{"formula": "tetragonal Mg2PdIn2", "sg": "P4/mmm, No. 123", "xc": "r²SCAN+rVV10", "net magnetic moment μ [Bohr magnetons per atom]": 0.00}
{"formula": "tetragonal Pt3In", "sg": "I4/mmm, No. 139", "xc": "r²SCAN", "net magnetic moment μ [Bohr magnetons per atom]": 0.00}
{"formula": "orthorhombic GaSCl", "sg": "Pmn2_1, No. 31", "xc": "vdW-DF3-opt2", "net magnetic moment μ [Bohr magnetons per atom]": 0.00}
{"formula": "rhombohedral Cs2Pb3", "sg": "R-3, No. 148", "xc": "r²SCAN+rVV10", "net magnetic moment μ [Bohr magnetons per atom]": 0.00}
{"formula": "La2Lu3Pd2Ag2", "sg": "I4/mmm", "xc": "GGA-PBEsol", "net magnetic moment μ [Bohr magnetons per atom]": 0.00}
{"formula": "tetragonal PbAl2S4", "sg": "I4, No. 79", "xc": "r²SCAN+rVV10", "net magnetic moment μ [Bohr magnetons per atom]": 0.00}
{"formula": "orthorhombic BiBrCl2", "sg": "Immm, No. 71", "xc": "r²SCAN+D4", "net magnetic moment μ [Bohr magnetons per atom]": 0.00}
{"formula": "rhombohedral PtTe", "sg": "R-3m, No. 166", "xc": "vdW-DF-cx", "net magnetic moment μ [Bohr magnetons per atom]": 0.00}
{"formula": "RbMgBO3", "sg": "P213", "xc": "HSE", "net magnetic moment μ [Bohr magnetons per atom]": 0.00}
{"formula": "monoclinic ordered Ga0.5Al0.5S", "sg": "C2/m, No. 12", "xc": "r²SCAN", "net magnetic moment μ [Bohr magnetons per atom]": 0.00}
{"formula": "LiMoBeB2", "sg": "I-4m2", "xc": "r²SCAN", "net magnetic moment μ [Bohr magnetons per atom]": 0.00}
{"formula": "BaGaSiH", "sg": "P3m1", "xc": "r²SCAN+D3", "net magnetic moment μ [Bohr magnetons per atom]": 0.00}